First-principles data

Within DFT-PBEsol, MnFe5Ni6 (P4/mmm) (on the lattice of MnPt5Ni6) is found to have an avg. NN distance r_NN of 2.580 Å and an average distance from the Fe site to its 12 nearest neighbors of 2.612 Å.